RbNa2Mn3(P2O7)2Cl (C2/c) | HSE06 | calculated least direct gap: 5.19 eV
hexagonal close-packed Ar | r2SCAN+rVV10 | calculated least direct gap: 9.52 eV [observed: Ar (solid, Fm-3m): band gap = 14.16 eV]
Zr6In2S (Fm-3m) | r2SCAN | calculated least direct gap: 0.15 eV
FeGa2SeS3 (P1) | r2SCAN | calculated least direct gap: 0.86 eV
AgCr5S8 (P21/m) | HSE06 | calculated least direct gap: 1.38 eV
Cs2Pm2ZrSe6 (C2/m) | HSE06 (remark: 4f levels left out) | calculated least direct gap: 2.59 eV
(XeF2)(IF5) (I4/m) | HSE06 | calculated least direct gap: 5.07 eV | calculated band gap with spin-orbit coupling: 4.80 eV | calculated least direct gap with spin-orbit coupling: 4.88 eV
K2AgPa2Se6 (C2/c) | HSE06 | calculated least direct gap: 1.11 eV
MgBeSi2As4 (I-4) | GW (G0W0@r2SCAN) | calculated least direct gap: 2.07 eV | quasiparticle weight at valence top: 0.78 | quasiparticle weight at conduction bottom: 0.79 | calculated band gap with spin-orbit coupling: 1.98 eV | calculated least direct gap with spin-orbit coupling: 1.98 eV
CrO2 (Pnma) | HSE06 | calculated least direct gap: 0.89 eV
SrPbCl4 (I41/amd) | HSE06 | calculated least direct gap: 5.37 eV | calculated band gap with spin-orbit coupling: 4.30 eV | calculated least direct gap with spin-orbit coupling: 4.69 eV
LiCeIn2Cl6 (C2/m) | HSE06 | calculated least direct gap: 4.01 eV